Calculations on SrLa2Se2F4 (I4/mmm) (on the lattice of SrLa2S2F4) with DFT-r2SCAN yield a single-crystal elastic constant C33 of 149.7 GPa, a single-crystal elastic constant C44 of 53.88 GPa, a νH of 0.295, a polycrystalline longitudinal elastic wave velocity vl of 5.370 km s⁻¹, a polycrystalline shear wave velocity of 2.896 km s⁻¹ and a Debye temperature (elastic) of 366.8 K. With r2SCAN+rVV10, we obtain for Sc2SeTe2 (R-3m) a single-crystal elastic constant C33 of 44.28 GPa, a single-crystal elastic constant C44 of 13.71 GPa and a νH of 0.227. With DFT-PBEsol, we obtain for RaP2O6 (P-31m) (on the lattice of RaAs2O6) a single-crystal elastic constant C33 of 130.2 GPa, a single-crystal elastic constant C44 of 38.40 GPa, a νH of 0.175, a polycrystalline longitudinal elastic wave velocity vl of 5.348 km s⁻¹, a polycrystalline shear wave velocity of 3.358 km s⁻¹ and a Debye temperature (elastic) of 455.9 K. Calculations on MgScAl6 (P4/mmm) with DFT-PBEsol yield a single-crystal elastic constant C33 of 147.4 GPa, a single-crystal elastic constant C44 of 55.18 GPa, a νH of 0.232, a polycrystalline longitudinal elastic wave velocity vl of 7.346 km s⁻¹, a polycrystalline shear wave velocity of 4.339 km s⁻¹ and a Debye temperature (elastic) of 554.5 K. Calculations on MgPd5Ga2 (I4/mmm) (on the lattice of MgPd5Cd2) with DFT-PBEsol yield a single-crystal elastic constant C33 of 121.1 GPa, a single-crystal elastic constant C44 of 57.66 GPa, a νH of 0.340, a polycrystalline longitudinal elastic wave velocity vl of 4.027 km s⁻¹, a polycrystalline shear wave velocity of 1.982 km s⁻¹ and a Debye temperature (elastic) of 264.6 K. Calculations on ordered GaAs0.75Sb0.25 (P-4m2) with DFT-r2SCAN yield a single-crystal elastic constant C33 of 107.0 GPa, a single-crystal elastic constant C44 of 53.55 GPa, a νH of 0.235, an empirical-model Hv of 6.466 GPa, a polycrystalline longitudinal elastic wave velocity vl of 4.800 km s⁻¹ and a polycrystalline shear wave velocity of 2.826 km s⁻¹. With DFT-PBEsol, we obtain for Ir5Cu (P4/mmm) a single-crystal elastic constant C33 of 442.7 GPa, a single-crystal elastic constant C44 of 209.3 GPa, a νH of 0.263, a polycrystalline longitudinal elastic wave velocity vl of 5.286 km s⁻¹, a polycrystalline shear wave velocity of 2.999 km s⁻¹ and a Debye temperature (elastic) of 414.9 K. Calculations on LaRhSiP (P4/nmm) with DFT-HSE06 yield a single-crystal elastic constant C33 of 175.5 GPa, a single-crystal elastic constant C44 of 43.67 GPa, a νH of 0.259, a polycrystalline longitudinal elastic wave velocity vl of 5.505 km s⁻¹, a polycrystalline shear wave velocity of 3.139 km s⁻¹ and a Debye temperature (elastic) of 384.4 K.